Computed values

Calculations on the SiF3* → SiF2* + F* step on the Si-terminated RhSi(011) slab (MnP prototype, axes b < a < c) with RPBE//rev-vdW-DF2 (remark: not checked against measurements) yield a ΔE_rxn (species adsorbed separately) of -0.42 eV.
With rev-vdW-DF2//r2SCAN+rVV10, we obtain for the reaction [C2H3O2]* + Ru(tmm)(CO)3 → [C2H3O2]Ru(tmm)(CO)2* + CO (Ru(tmm)(CO)3 = tricarbonyl(trimethylenemethane)ruthenium) at a full inhibitor layer of acetic acid (bound by AcOH + OH* → C2H3O2* + H2O; 4.1 per nm²) on amorphous TiO2 with 4.1 OH/nm² (lateral cell area: 1.46 nm²) (remark: not checked against measurements; one patch of a glass that a learned potential made) an energy of the adsorbed products relative to the separated reactants of 0.84 eV and an overall reaction energy, separated reactants to separated products of 1.07 eV.
With HSE06-D3(BJ)//r2SCAN+rVV10, we obtain for the etch step (*N)SiF3 + F2(g) → *NF + SiF4(g) (F2 breaking the last Si-N back bond; once the site has reacted with 2 HF) on amorphous Si3N4 with 4.3 F and 4.3 NH per nm² (at the Si that starts bonded to F at 1.57, F at 1.58, F at 1.58 and N at 1.67 Å, whose 1.67 Å bond breaks, 1.16 nm² cell) (remark: not checked against measurements; its edge-sharing tetrahedra may be unusually reactive; one patch of a glass that a learned potential made; one site of one small amorphous model; the surface is metastable, as it has a lower form) an overall reaction energy (isolated reactants to isolated products) of -2.73 eV.
With r2SCAN on r2SCAN+rVV10 geometries, we obtain for the reaction P-O + NH3 → P-NH2 + H-O of one molecule with one P-O bond in BPSG with an atomic ratio B:P:Si = 3:2:14 (modeled as Si28B6P4O75) (one representative bond, r = 1.56 Å, attacked atom P (neighbors O ×4), leaving atom O (neighbors P ×1, Si ×1, bond angle 151°)) (remark: the same calculation in r2SCAN+rVV10 missed its lab check on reaction energies; the glass is a bond-switching model) an energy of reaction from the separated gas molecule and glass, negative when energetically favored of 0.14 eV.
Calculations on the reaction MoO2Cl2 → MoO2Cl* + Cl* on wz-CoO(0001) with 5.7 bridging OH nm⁻², as a model of the native oxide on cobalt (lateral cell area: 1.40 nm²) with r2SCAN+rVV10 (remark: not checked against measurements; other bonds change too) yield an energy of the adsorbed products relative to the separated reactants of -3.10 eV.
Calculations on the reaction SiMe2Cl2 → C2H5Cl2Si* + H* (by C-H scission; SiMe2Cl2 = dichlorodimethylsilane) on bare ruthenium(0001) (lateral cell area: 1.01 nm²) with rev-vdW-DF2//r2SCAN+rVV10 (remark: not checked against measurements) yield an E(adsorbed products) − E(separated reactants), with the surface annealed of -1.12 eV.
With rev-vdW-DF2, we obtain for PO* + * → O* + P* on Al/Sc-terminated Al3Sc(111), with * a surface site (remark: not checked against measurements) a ΔE_rxn (species adsorbed separately) of -2.03 eV.
Calculations on splitting of Al(CH2CHCH2)Cl2* into AlCl2* + CH2CHCH2* on the mixed aluminum/cobalt-terminated CoAl(110) surface with r2SCAN+rVV10//rev-vdW-DF2 (remark: this method puts whole depositions too far uphill; the slab's lower magnetic state isn't used) yield a ΔE_rxn (species adsorbed separately) of -0.21 eV.
With HSE06-D3(BJ)//r2SCAN+rVV10, we obtain for the reaction ZnEt2 → ZnEt* + Et* (ZnEt2 = diethylzinc) on amorphous Al2O3 with 7.2 OH/nm² (lateral cell area: 1.11 nm²) (remark: not checked against measurements; one patch of a glass that a learned potential made; other bonds change too; the product is barely a minimum; the slab has a lower form) an energy of the adsorbed products relative to the separated reactants of 0.04 eV.
Calculations on splitting of chemisorbed SiH3CH3 into adsorbed SiH2CH3 and a hydrogen adatom on Si-terminated MoSi2(112) with the tetragonal structure with RPBE//rev-vdW-DF2 (remark: not checked against measurements) yield a ΔE_rxn (species adsorbed separately) of -1.10 eV.
With r2SCAN+rVV10//rev-vdW-DF2, we obtain for the formation of SiI2* and Me-amd* from SiI2N(C(CH3)(NCH3))(CH3)* on the Si-terminated (011) facet of IrSi (indexed with b < a < c) (Me-amd: N,N'-dimethylacetamidinate) (remark: not checked against measurements) a ΔE_rxn (species adsorbed separately) of -0.48 eV.
With RPBE//rev-vdW-DF2, we obtain for the formation of SiCl3* and an adsorbed iodine atom from SiCl3I* on silicon-terminated C49-type TiSi2(021) (Miller indices for a < c < b) (remark: not checked against measurements) a ΔE_rxn (species adsorbed separately) of -0.92 eV.